DFT results

* monoclinic In$_{2}$Te$_{2}$Se in Cc, #9, Te$_{In}$, on the 4a site, fractional coordinates 0.05, 0.26, 0.51: r2SCAN+rVV10 with HSE06 band edges number of unpaired spins in charge state +2 1, number of unpaired spins in charge state +1 0.00, number of unpaired spins in charge state 0 1, number of unpaired spins in charge state -1 0.00, number of unpaired spins in charge state -2 1, number of unpaired spins in charge state -3 0.00
* ScTa$_{0.65}$Nb$_{0.35}$O$_{4}$ in P2/c, #13, random alloy: HSE06 separation between the VBM and the conduction-band edge close to wave vector (0.44, 0, 0.47) 5.48 eV, separation between the VBM and the conduction-band edge close to wave vector (0.33, 0, 0.37) 5.51 eV, separation between the VBM and the conduction-band edge close to wave vector (0.49, 0.5, 0.25) 5.55 eV, separation between the VBM and the conduction-band edge close to wave vector (0, 0.5, 0.33) 5.57 eV, separation between the VBM and the conduction-band edge close to wave vector (0.07, 0, −0.35) 5.63 eV, separation between the VBM and the conduction-band edge close to wave vector (0.37, 0, 0.05) 5.65 eV
* Ta2AlC MAX phase in P63/mmc, neutral Ta vacancy, Ta-rich: r2SCAN E$_{form}$ 3.22 eV
* Y8Sn5Sb in I-4, Y migration by the vacancy mechanism, path: the easiest: r2SCAN on a learned potential's paths activation barrier for hopping 0.69 eV